DFT results

## stannite Cu2CdSiTe4, temperature: 300, mass of: Cd, mass: 200.6
Boltzmann equation in r2SCAN+rVV10, with Cd's mass set to 200.6 results
off-diagonal share of the phonon thermal conductivity at 300 K from r2SCAN Boltzmann transport with one atomic species assigned a different mass: 2.06 %
4-phonon to total scattering rate ratio τ_4ph⁻¹/τ_tot⁻¹ for heat-carrying modes with one element's mass rescaled (phonon BTE, r2SCAN, 300 K): 16.6 %
Λ_50 at 300 K (phonon BTE, r2SCAN, mass of one element changed): 121.9 nm
lattice thermal conductivity along the a axis at 300 K from the Boltzmann transport equation in r2SCAN with the atomic mass of one element changed: 4.35 W/m-K
r2SCAN lattice thermal conductivity κ_lat in the b direction at 300 K from the Boltzmann transport equation with one element's mass altered: 4.35 W/m-K
κ_ph ∥ c (300 K, phonon BTE, DFT-r2SCAN, modified mass for one element): 3.42 W/m-K

## ZnAl2GeN4 in I-42m, no. 121
r2SCANh results
ε_∞: 4.66
lowest zone-center optical phonon frequency: 198 cm⁻¹
maximum zone-center phonon frequency with LO-TO splitting: 874 cm⁻¹